Computed values

[r2SCAN + spin-orbit coupling] ordered Cd0.2Zn0.8Te [P3m1], p-type conduction: maximum power factor per unit relaxation time (PF/τ) at room temperature = 2.0 ×10¹⁰ W/(m K² s), maximum power factor per unit relaxation time (PF/τ) at 600 K = 6.5 ×10¹⁰ W/(m K² s), maximum power factor per unit relaxation time (PF/τ) at 900 K = 14 ×10¹⁰ W/(m K² s)
[HSE06 + spin-orbit coupling] ferroelectric LN, p-type conduction: maximum power factor per unit relaxation time (PF/τ) at room temperature = 26 ×10¹⁰ W/(m K² s), maximum power factor per unit relaxation time (PF/τ) at 600 K = 40 ×10¹⁰ W/(m K² s), maximum power factor per unit relaxation time (PF/τ) at 900 K = 44 ×10¹⁰ W/(m K² s)
[HSE06 + spin-orbit coupling] ordered Mg0.5Cd0.5Se [Pmc2_1], p-type conduction: maximum power factor per unit relaxation time (PF/τ) at room temperature = 7.1 ×10¹⁰ W/(m K² s), maximum power factor per unit relaxation time (PF/τ) at 600 K = 19 ×10¹⁰ W/(m K² s), maximum power factor per unit relaxation time (PF/τ) at 900 K = 33 ×10¹⁰ W/(m K² s)
[HSE06 + spin-orbit coupling] SnZnCu2Se3S [Cm], electrons in the conduction band: peak τ-scaled power factor σS²/τ at room temperature under the constraint abs(S) ≥ 100 μV K⁻¹ = 1.2 ×10¹⁰ W/(m K² s), peak τ-scaled power factor σS²/τ at 600 K under the constraint abs(S) ≥ 100 μV K⁻¹ = 4.3 ×10¹⁰ W/(m K² s), peak τ-scaled power factor σS²/τ at 900 K under the constraint abs(S) ≥ 100 μV K⁻¹ = 21 ×10¹⁰ W/(m K² s)
[HSE06 + spin-orbit coupling] IrSb2 [P21/c], holes: maximum power factor per unit relaxation time (PF/τ) at room temperature = 15 ×10¹⁰ W/(m K² s), maximum power factor per unit relaxation time (PF/τ) at 600 K = 36 ×10¹⁰ W/(m K² s), maximum power factor per unit relaxation time (PF/τ) at 900 K = 65 ×10¹⁰ W/(m K² s)
[r2SCAN + spin-orbit coupling] CdCu2SiTeS3 [Cm], electrons in the conduction band: peak τ-scaled power factor σS²/τ at room temperature under the constraint abs(S) ≥ 100 μV K⁻¹ = 1.8 ×10¹⁰ W/(m K² s), peak τ-scaled power factor σS²/τ at 600 K under the constraint abs(S) ≥ 100 μV K⁻¹ = 7.3 ×10¹⁰ W/(m K² s), peak τ-scaled power factor σS²/τ at 900 K under the constraint abs(S) ≥ 100 μV K⁻¹ = 22 ×10¹⁰ W/(m K² s)
[HSE06 + spin-orbit coupling] CaGaAlSe4 [P4/nbm], electrons: peak τ-scaled power factor σS²/τ at room temperature under the constraint abs(S) ≥ 100 μV K⁻¹ = 9.3 ×10¹⁰ W/(m K² s)
[r2SCAN + spin-orbit coupling] beta-SrGeP2O8, p-type conduction: maximum power factor per unit relaxation time (PF/τ) at room temperature = 16 ×10¹⁰ W/(m K² s), maximum power factor per unit relaxation time (PF/τ) at 600 K = 30 ×10¹⁰ W/(m K² s), maximum power factor per unit relaxation time (PF/τ) at 900 K = 38 ×10¹⁰ W/(m K² s)